Compound & System & Theory & Remark & E$_{seg}$ vs. substitutional solute in bulk Ru (E$_{seg}$ < 0: segregation favored) [eV] \\
\hline
Cu at the Σ7 (0001) twist boundary in hexagonal close-packed Ru & substituting on the most compressed Ru site, one solute atom per 1.33 nm² & r²SCAN & this method missed its lab check & -0.20 \\